## hydroxylated hexagonal La2O3(0001), with 10.0 OH per nm², surface O atom (bonded to 2 La, and to Hf of the adsorbate; 0.2 Å below the adsorbate-free surface's top heavy atom; one of 2 alike) beside the adsorbed product of the step O-H* + O-Hf(NMe2)3* → (O)2Hf(NMe2)2* + HNMe2 (earlier: Hf(NMe2)4 binds at O-H and loses NMe2 as HNMe2), coverage 0.83 per nm²
r2SCAN+rVV10 results
remark: one of several forms of this termination; the surface is metastable, as it has a lower form; the product may have lower forms
length of the shortest oxygen–lanthanum bond: 2.43 Å
length of the longest oxygen–lanthanum bond: 2.48 Å
O(surface)-Hf(adsorbate) bond distance: 1.96 Å